Computed values

With PET-OMAD-S (machine-learned potential), we obtain for CsRbPtH4 in I-4m2 (-1% uniaxial strain along [100]) an energy relative to the unstrained cell of 0.076 meV/atom and a uniaxial stress, positive in tension of -0.119 GPa.

Calculations on Cu2GeSe3 in Cc (+1.2% shear strain between [100] and [010]) with PBEsol yield an energy relative to the unstrained cell of 0.315 meV/atom and a shear stress of 0.395 GPa.

Calculations on A-type yttrium(III) oxide in P-3m1 (-3% [11-20] uniaxial strain, lateral dimensions fixed) with PET-OMat-S+D3(BJ) (machine-learned potential) yield an energy relative to the unstrained cell of 9.831 meV/atom and a uniaxial stress, positive in tension of -7.952 GPa.

Calculations on monoclinic In2Cu2Hf2Se5S in Pm (+1.5% [100] uniaxial strain) with PBEsol yield an energy relative to the unstrained cell of 0.519 meV/atom and a uniaxial stress, positive in tension of 0.548 GPa.

Calculations on monoclinic CaGa4O7 in C2/c (+1.5% [010] uniaxial strain, lateral dimensions fixed) with PBEsol yield an energy relative to the unstrained cell of 1.414 meV/atom and a uniaxial stress, positive in tension of 2.578 GPa.

Calculations on hexagonal Hf2N2Se in P6_3/mmc (-0.8% (0001) biaxial strain) with PET-OMat-S (machine-learned potential) yield an energy relative to the unstrained cell of 2.045 meV/atom and a mean in-plane stress, positive in tension of -2.737 GPa.

Calculations on NaBaCoH6 in F-43m (+2.25% shear strain between [110] and [001]) with r2SCAN yield an energy relative to the unstrained cell of 0.184 meV/atom and a shear stress of 0.317 GPa.

Calculations on tetragonal Zr5Al3 in I4/mcm (-0.75% [001] uniaxial strain) with EAM (force field) yield an energy relative to the unstrained cell of 0.427 meV/atom and a uniaxial stress, positive in tension of -0.846 GPa.

Calculations on tetragonal Ti5Te4 in I4/m (-1% [110] uniaxial strain) with PET-MAD-S 1.6 (machine-learned potential) yield an energy relative to the unstrained cell of 0.689 meV/atom and a uniaxial stress, positive in tension of -1.064 GPa.

With mBEEF, we obtain for rhombohedral In4AlP4Sb in R3m (+1% [0001] uniaxial strain, lateral dimensions fixed) an energy relative to the unstrained cell of 0.904 meV/atom and a uniaxial stress, positive in tension of 1.241 GPa.

With r2SCAN, we obtain for Sn2Ge5Te7 in R-3m (+2% uniaxial strain along [0001]) an energy relative to the unstrained cell of 2.130 meV/atom and a uniaxial stress, positive in tension of 1.194 GPa.

With MACE-MPA-0 (machine-learned potential), we obtain for tetragonal Hf5Mn4Cu in P4/mmm (+2.4% [110] uniaxial strain, lateral dimensions fixed) an energy relative to the unstrained cell of 5.951 meV/atom and a uniaxial stress, positive in tension of 4.827 GPa.

With PET-OMAD-S (machine-learned potential), we obtain for MgCu4Sn-type MgLaNi4 (-3% (001) biaxial strain) an energy relative to the unstrained cell of 13.46 meV/atom and a mean in-plane stress, positive in tension of -5.238 GPa.

Calculations on cubic NbCo4Pt in F-43m ((001) in-plane biaxial strain of +3%, no out-of-plane cell relaxation) with PBEsol yield an energy relative to the unstrained cell of 31.37 meV/atom and a mean in-plane stress, positive in tension of 13.60 GPa.

With SCAN+rVV10, we obtain for tetragonal Zr2N2O in I4/mmm (+1% (100) biaxial strain) an energy relative to the unstrained cell of 1.917 meV/atom and a mean in-plane stress, positive in tension of 1.833 GPa.

Calculations on monoclinic ordered Sn0.5Si0.5O2 in Cc (applied [001]–[010] shear of +1.5%) with r2SCAN yield an energy relative to the unstrained cell of 0.048 meV/atom and a shear stress of 0.089 GPa.

With CHGNet 0.3.0 (machine-learned potential), we obtain for InGaAs2 in R-3m (+1.5% biaxial strain in the (11-20) plane, other dimensions held) an energy relative to the unstrained cell of -6.142 meV/atom and a mean in-plane stress, positive in tension of 0.706 GPa.

Calculations on monoclinic Ti5Pd2NiSi8 in Pm (+1% (001) biaxial strain) with PET-OMat-S (machine-learned potential) yield an energy relative to the unstrained cell of 2.041 meV/atom and a mean in-plane stress, positive in tension of 2.195 GPa.

Calculations on CaIrO3-type magnesium metagermanate (+1% (100) biaxial strain) with PET-OMAD-S (machine-learned potential) yield an energy relative to the unstrained cell of 2.499 meV/atom and a mean in-plane stress, positive in tension of 4.225 GPa.

Calculations on Fe7Co2 in P-3m1 (+1.5% biaxial strain in the (0001) plane, other dimensions held) with PBEsol (remark: doubtful) yield an energy relative to the unstrained cell of 7.062 meV/atom.

With r2SCAN+D3(BJ), we obtain for C4H16B5NO11 in P1 (-1.5% biaxial strain in the (001) plane) an energy relative to the unstrained cell of 0.319 meV/atom and a mean in-plane stress, positive in tension of -0.450 GPa.

With r2SCAN, we obtain for cubic SnTe2 (tin ditelluride) in Pa-3 (-3% (111) biaxial strain) an energy relative to the unstrained cell of 3.892 meV/atom and a mean in-plane stress, positive in tension of -0.577 GPa.

With PET-OMat-S (machine-learned potential), we obtain for orthorhombic Fe2Co2Pd4As3P in Fmm2 (applied [010]–[001] shear of +2.4%) an energy relative to the unstrained cell of 0.430 meV/atom and a shear stress of 0.492 GPa.

Calculations on Pb3MgSe4 in R-3m (+0.75% uniaxial strain along [1-100]) with PET-OMAD-S (machine-learned potential) yield an energy relative to the unstrained cell of 0.216 meV/atom and a uniaxial stress, positive in tension of 0.341 GPa.

Calculations on NpSi2 in C2/c (+1.2% uniaxial strain along [010]) with MACE-MPA-0 (machine-learned potential) yield an energy relative to the unstrained cell of 1.462 meV/atom and a uniaxial stress, positive in tension of 2.102 GPa.

With LDA, we obtain for monoclinic ordered In0.625Ga0.375Te in Pm (+1.5% (001) biaxial strain) (remark: doubtful) an energy relative to the unstrained cell of 3.665 meV/atom.

Calculations on rhombohedral MgPb3S3Se in R3m (+4.5% (0001) biaxial strain) with PET-MAD-S 1.6 (machine-learned potential) yield an energy relative to the unstrained cell of 24.26 meV/atom and a mean in-plane stress, positive in tension of 3.335 GPa.

Calculations on orthorhombic PbZrO3 (lead zirconium oxide) in Pbam (+3% (001) biaxial strain) with PET-OMat-S (machine-learned potential) yield an energy relative to the unstrained cell of 14.27 meV/atom and a mean in-plane stress, positive in tension of 4.531 GPa.

Calculations on CB4Cl6O in R3m (+3% shear strain between [11-20] and [0001]) with PET-OMAD-S+D3(BJ) (machine-learned potential) yield an energy relative to the unstrained cell of 0.047 meV/atom and a shear stress of 0.061 GPa.

Calculations on monoclinic In4GaSb2As3 in Cm (+0.5% (100) biaxial strain) with PBEsol yield an energy relative to the unstrained cell of 0.301 meV/atom and a mean in-plane stress, positive in tension of 0.510 GPa.

With PET-OMat-S (machine-learned potential), we obtain for monoclinic Hf2NiSi2 in C2/m (+2.4% (001) biaxial strain) an energy relative to the unstrained cell of 16.46 meV/atom and a mean in-plane stress, positive in tension of 6.701 GPa.

Calculations on monoclinic Ca5P8 in C2/m (+1% (001) biaxial strain) with SevenNet-0 (machine-learned potential) yield an energy relative to the unstrained cell of 1.225 meV/atom and a mean in-plane stress, positive in tension of 0.856 GPa.